According to r2SCAN meta-GGA, an In atom (bonded to 5 O; 3.91 Å from the defect) at interstitial H (charge -1; as H on metal; nearest metals Zn at 1.8 Å, In at 2.0 Å, Ga at 2.8 Å, Ga at 3.1 Å and In at 3.2 Å) in amorphous InGaZnO4 (remark: not checked against measurements; a learned potential made the glass; usually not the lowest form at this charge; without the cell's charged background, about 0.2 eV higher per unit of positive charge; with the core hole its sign may differ) has an initial-state In 1s core-level shift (CLS) from the mean In binding energy in the defect-free film of -0.36 eV and an initial-state In 1s core-level shift (CLS) from the same atom's binding energy in the pristine structure of 0.04 eV.
At the DD-r2SCAN level, a substitutional Mo impurity at the Zr site (MoZr) in m-ZrO2 (μ_tot(q = 0) = 2 μB, μ_tot(q = -1) = 3 μB) (remark: the host also self-traps holes; such barriers missed their lab check, and real ones can be far lower) shows a Marcus barrier for hole capture in charge state -1 of 1.42 eV.
At the ωB97M-V//ωB97X-D3(BJ) level, gaseous MnMe(CO)4 (name: tetracarbonyl(methyl)manganese) (remark: not checked against measurements) shows an ionisation energy (vertical) of 8.36 eV, an EA_vert of 1.47 eV, an adiabatic electron affinity (EA_a) of 1.79 eV and an anion vertical detachment energy of 2.19 eV.
According to DD-r2SCAN, the NV center (VC–NC) in diamond (C) (charge-state-specific ground-state geometry) has a defect relaxation volume for q = 0 of 0.2 Å^3, a lower bound over defect orientations of the formation energy change per unit tensile biaxial strain in the (001) plane, defect charge 0 of -53 meV/%, a biaxial strain coefficient of the defect formation energy ((001) plane, tensile positive), highest value over all orientations, charge state 0 of 7 meV/%, a minimum ∂E_form/∂ε over orientations, uniaxial tension along [110] with lateral relaxation, charge state 0 of -46 meV/% and a highest slope of formation energy vs. tensile strain among defect orientations, uniaxial stress along [110], charge 0 of 51 meV/%.
According to r2SCAN+rVV10, F impurity replacing O at the 180° DW on (010) in the polar o-phase (Pca2_1) of HfO2 (same tetragonal distortion in both domains, no polar-layer offset, q = +1, defect at nonpolar parent coordinates (0.25, 0.75, 0.25), 3-coordinate O site, 53 Å² of DW per defect, DW motion without O leaving its cation tetrahedron) (remark: not checked against measurements; uncorrected for its images' field, which can attract the wall) has a ΔE‡ of the domain-wall step through the defect, easier direction of 0.296 eV, a ΔE‡ of the domain-wall step through the defect, harder direction of 0.296 eV, a largest overall uphill energy for the domain wall to get past the defect, easier of the two directions of 0.303 eV and an overall DW propagation barrier across the defect site (harder direction) of 0.307 eV.
According to B2GP-PLYP-D3(BJ)//ωB97X-D3(BJ), the gas-phase dissociative electron attachment e⁻ + CFBr2 → CBr2 + F⁻ (remark: not checked against measurements) has a thermochemical threshold at 0 K of 0.87 eV.
According to rev-vdW-DF2, SiH2N(CH3)2 adsorbed on Sc/Si-terminated ScSi(010) (axes c < a < b) (remark: the program warned about an electronic state) has a nearest-neighbour N_ads–Sc_surf distance of 2.30 angstrom, a nearest-neighbour Si_ads–Sc_surf distance of 2.81 angstrom, a C–N bond distance in the adsorbate of 1.48 angstrom, a N–Si bond distance in the adsorbate of 1.89 angstrom and a Si–H bond distance in the adsorbate of 1.52 angstrom.
According to scalar-relativistic Hartree-Fock, a pair of neutral S and K atoms in vacuum (lowest state found, E(AB) − E(A) − E(B)) (remark: not checked against measurements) has a pair potential V(r) at r = 0.45 Å of 976.4 eV, a pair potential V(r) at r = 0.5 Å of 735.3 eV, a pair potential V(r) at r = 0.6 Å of 450.6 eV, a pair potential V(r) at r = 0.7 Å of 299.0 eV, a pair potential V(r) at r = 0.8 Å of 203.1 eV and a pair potential V(r) at r = 0.9 Å of 135.7 eV.
At the ωB97M-V//ωB97X-D3(BJ) level, the gas-phase dissociation BMe2(NH3)⁺ → BMe(NH3)⁺ + CH3 (remark: not checked against measurements) shows an energy change on dissociation at 0 K of 5.05 eV.
At the HSE06 hybrid DFT level, simple cubic Sb (crystal structure from r2SCAN) (remark: without dispersion, so weakly bound layers or chains may lie too far apart; the lattice has imaginary phonons at 295 K in one or more functionals) shows a ballistic conductance per unit area across the (001) plane of 0.894 ×10¹⁵ S/m², a ballistic conductance per unit area across the (110) plane of 1.06 ×10¹⁵ S/m² and a ballistic conductance per unit area across the (111) plane of 1.17 ×10¹⁵ S/m².
At the scalar-relativistic r2SCAN level, a pair of neutral Na and S atoms in vacuum (spin-polarized (unrestricted), lowest state found) shows a ⟨S²⟩ at 0.4 Å of 3.75, a ⟨S²⟩ at 0.45 Å of 0.76, a ⟨S²⟩ at 0.5 Å of 0.77, a ⟨S²⟩ at 0.6 Å of 0.76, a ⟨S²⟩ at 0.7 Å of 0.76 and a ⟨S²⟩ at 0.8 Å of 0.76.
At the one-shot HSE06 on r2SCAN+rVV10 orbitals and geometries level, a polar o-phase (Pca21) Hf0.5Zr0.5O2 (100) film with 6 layers of metal ions and vacuum on both sides (polar axis c, Hf and Zr in alternate planes, 1×2 cell, bare, doped with 2 Gd for Hf and 1 O vacancy per 51 Å² cell, dopants in the middle layers) (remark: not checked against measurements; the doped film is only metastable; the k-mesh can miss a band edge; 4f levels left out) shows an ionisation energy (face with the higher vacuum level before doping) of 8.17 eV, an ionisation energy (face with the lower vacuum level before doping) of 8.42 eV, an electron affinity (face with the higher vacuum level before doping) of 2.97 eV, an electron affinity (face with the lower vacuum level before doping) of 3.21 eV and a calculated energy gap (counting any surface states) of 5.21 eV.
According to binary-encounter-Bethe (BEB) theory on Hartree-Fock orbitals with an ωB97M-V threshold, gaseous Ru(allyl)I(CO) (name: (allyl)(carbonyl)iodoruthenium) (remark: not checked against measurements; Hartree-Fock's electronic state may differ from DFT's) has a total electron-impact ionization cross section at 70 eV of 19.5 Å², a total electron-impact ionization cross section at 100 eV of 18.9 Å², a total electron-impact ionization cross section at 200 eV of 15.0 Å², a total electron-impact ionization cross section at 500 eV of 8.82 Å² and a total electron-impact ionization cross section at 1000 eV of 5.36 Å².
According to r2SCAN-D4//ωB97X-D3(BJ), the gas-phase dissociative electron attachment e⁻ + WH2 → WH + H⁻ (remark: not checked against measurements) has a thermochemical threshold at 0 K of 2.16 eV.
According to r2SCAN+rVV10, a polar o-phase (Pca21) HfO2 (111) film with 5 layers of metal ions and vacuum on both sides (polar axis [001], 45 Å² surface cell with 1 × (N substituted for O on the P+ surface, H⁺ adsorbed on the P− surface)) (remark: not checked against measurements) has an average Bader charge on the cations of cation plane 1, counting from the surface with positive polarization charge of 2.62 e, an average Bader charge on the cations of cation plane 2, counting from the surface with positive polarization charge of 2.64 e, an average Bader charge on the cations of cation plane 3, counting from the surface with positive polarization charge of 2.66 e, an average Bader charge on the cations of cation plane 4, counting from the surface with positive polarization charge of 2.67 e and an average Bader charge on the cations of cation plane 5, counting from the surface with positive polarization charge of 2.64 e.
At the r2SCAN meta-GGA level, magnesium solute at the Σ3[1-10](112) symmetrical tilt grain boundary in body-centered cubic molybdenum (A = 0.73 nm² per solute) (remark: not checked against measurements) shows a surface binding energy of the solute relative to a substitutional site in bulk Mo, negative for binding, for the site inherited from the cleaved boundary of -1.44 eV.
According to r2SCAN+rVV10, La-doped wurtzite Al0.75Sc0.25N with La on 8.33% of cation sites ((0001) layer biaxially strained by -1%, one Al32Sc12La4N48 quasirandom cell, no configurational averaging) has a mean Born effective charge of aluminum at right angles to the c axis of 2.63 e, a mean Z*_∥(Al), parallel to c of 2.74 e, a mean Born effective charge of lanthanum at right angles to the c axis of 3.82 e, a mean Z*_∥(La), parallel to c of 3.83 e, a mean Born effective charge of scandium at right angles to the c axis of 3.09 e and a mean Z*_∥(Sc), parallel to c of 3.29 e.
According to r2SCAN with HSE06 band edges, Zn at an interstitial site (Zn_i) in periclase (MgO) (remark: a lower state may be missing; such peaks were too low in GaN) has an emission maximum assuming radiative hole capture by a center of charge +1 of 3.20 eV.
At the DD-PBE0 on HSE06 geometries level, the As–vacancy pair (VSi–AsSi) in diamond cubic Si (Fd-3m, #227) (charge 0, spin 1/2, about Cs symmetry, nucleus: Si with 3 Si at 2.34 Å, with the most spin) (remark: the isotropic part lacks core polarization) shows an isotropic part of the ²⁹Si hyperfine tensor of -275 MHz and an anisotropic ²⁹Si hyperfine constant b (A∥ = a + 2b) of -52.2 MHz.
According to a collision-limit estimate on r2SCAN-D4//PBE0-D3(BJ) with Lindemann falloff, the gas-phase reaction Al(N(CH3)2)2(dmap) → Al(CH3NCH2CH(CH3)O)(N(CH3)2)2 + CH3 (dmap: 1-dimethylamino-2-propoxide) (remark: not checked against measurements) has a log₁₀ k_ub (s⁻¹), upper bound at T = 300 °C and p(N2) = 100 Pa of -3.4.
According to LDA on r2SCAN+rVV10 geometries, a shorted capacitor of polar (Pca21) Hf0.5Zr0.5O2 (001) on W(110) and under Mo(110) (8 cation planes thick, ordered alloy, bcc W and bcc Mo strained to fit the film, abrupt single-domain model, polarization counted from cubic fluorite) (remark: not checked against measurements) has an energy per unit area for upward polarization relative to downward of 0.12 J m⁻².
According to PBEsol on HSE06 geometries, Cu on Ti's site in rutile TiO2 (P42/mnm) (charge -2, spin 1/2, about C2h symmetry, nucleus: Cu with 6 O at 1.97 to 2.10 Å, part of the defect and with the most spin) (remark: transition-metal guests' couplings missed their lab check; the orbital term is left out, and may be large) has an anisotropic part (A∥ − A_iso)/2 of the ⁶³Cu hyperfine interaction of 193 MHz.
At the r2SCAN meta-GGA level, Y on Hf's site in HfZrO4 (Pc) (an ordered alloy, in its lowest form at each charge) (remark: not checked against measurements) shows a V_rel (q = -1, E_F = VBM) of 7.5 Å^3, a trace of the relaxation volume tensor for q = -1, E_F at the CBM of 5.4 Å^3, a strain derivative of the defect formation energy, dE_f/dε, for biaxial tension in the (001) plane, q = -1, E_F at the VBM of -126 meV/% and a formation energy change per unit tensile strain under [100] uniaxial stress, q = -1, E_F at the valence band maximum of -14 meV/%.
According to ωB97M-V/SMD//B3LYP-D4, the third intermediate in the aqueous cleavage of the Si-O bond of SiF3-OAs(OH)2 (a cluster model of arsenic-doped oxide) by F⁻ (3 further explicit waters, etchant at 1 mol/L, associative path; at this point: adduct) has a Si(central)–O(leaving) Wiberg index of 0.36, an IAO atomic charge at the Si centre of 1.97 e and an IAO atomic charge on the departing O atom of -0.77 e.